ordered Hf2Zr1.5Ti1.5Cu in R-3m
functional: r2SCAN
ΔE_f: 0.09 eV atom⁻¹

TiCo2P2 in P-3m1, (11-20) surface, 3.6 Å film
functional: PBEsol+SOC
remark: doubtful: the result may owe much to the strain of another method's geometry
magnetization M: 0.49 μB per atom

Sc3Pt2Ga3, film with its surfaces parallel to the (10-10) planes, about 12 Å thick (on the ordered crystal's own axes), with Pd for the outermost Pt
functional: HSE06
work function: 3.44 eV

In2SbTe (110) in P4/mmm, 12.2 Å film
functional: HSE06
calculated VBM–CBM gap: 0.00 eV

LiBa3SrBi3O12 in R-3m
functional: MACE-MPA-0+D3(BJ) (machine-learned potential)
volume per atom: 15.4 A^3/atom

LaPdZn2Si in Imm2
functional: SOGGA
electronic DOS in a window of about ±0.4 eV centered on the Fermi energy: 0.529 states/eV per atom

InBN2 (110) in I-42d, 6.3 Å film
functional: SevenNet-0+D3(BJ) (machine-learned potential)
E_surf: 1.03 J/m2

TaVGe in Pnma
functional: r²SCAN+D3(BJ)-ATM
electronic DOS in a window of about ±0.4 eV centered on the Fermi energy: 0.416 states/eV per atom

ordered K2.5Li0.5Sb (10-10) in R-3m, 8.6 Å film
functional: HISS
remark: doubtful: it includes the strain energy of another functional's geometry
E_surf: 0.35 J/m2

SrRuGe3 (100) in I4mm, 13.3 Å film
functional: r²SCAN+SOC
E_surf: 0.93 J/m2

wurtzite-derived beryllium silicon nitride (100), 7.5 Å film
functional: HSE06
avg. NN distance r_NN: 1.652 Å
z_max − z_min of the slab's atomic positions: 5.711 Å
shortest nearest-neighbor distance: 1.560 Å

HgZn2S3 in R3m, point defect Cu_Zn (site 1 of 2), 1 in 8
functional: PBEsol
remark: doubtful
net spin magnetic moment per cell: 0.382 Bohr magnetons
maximum spin magnetic moment on a single atom: 0.094 Bohr magnetons

ordered ZnSe0.125Te0.875 in P3m1, point defect V_Te^× (site 4 of 7), 48-atom cell, from the pure elements
functional: r²SCAN+D3(BJ)-ATM
remark: doubtful: it includes the strain energy of another functional's geometry
defect formation energy: 3.74 eV

ordered BaPt2As0.75P0.25 in C222
functional: HSE06
electronic DOS in a window of about ±0.4 eV centered on the Fermi energy: 0.271 states/eV per atom
ΔH_mix relative to BaPt2P (I41/amd) and BaPt2As (I41/amd): -2.826 meV per atom

Ni2AlP (001) in P2_1/c, 7.8 Å film
functional: r2SCAN
avg. NN distance r_NN: 2.231 Å
z_max − z_min of the slab's atomic positions: 7.148 Å
shortest nearest-neighbor distance: 2.157 Å

ordered KLiS0.5Se0.5 in P4mm, point defect As_S, 1 in 4
functional: HISS
calculated largest spacing between adjacent energy levels near the Fermi level: 1.744 eV
calculated HOMO-LUMO gap: 1.235 eV
net spin magnetic moment per cell: 1 Bohr magnetons
maximum spin magnetic moment on a single atom: 0.482 Bohr magnetons